Calculated properties

When CsCuPSe3 (space group P21/c) (temperature: 300, doping: 20) is calculated with r2SCAN with spin-orbit coupling, the n-type conductivity mass at 300 K and a doping level of 10²⁰ cm⁻³ is 0.94 m0, the maximum n-type power factor at 300 K (τ = 10 fs) is 6.4 μW/(cm K²), the peak thermoelectric power factor (PF) for electrons along the most favorable axis at 300 K with a constant relaxation time of 10 fs is 7.9 μW/(cm K²), the transport effective mass of holes for p = 10²⁰ cm⁻³ at 300 K is 2.38 m0, the maximum p-type power factor at 300 K (τ = 10 fs) is 5.2 μW/(cm K²) and the doping-optimized p-type power factor along the most favorable axis at 300 K for a 10 fs scattering time is 8.0 μW/(cm K²).